Task: estimate the r2SCAN+rVV10 result for C₁₂H₈O₂S in P2₁.
Answer: single-crystal elastic constant C46 1.2 GPa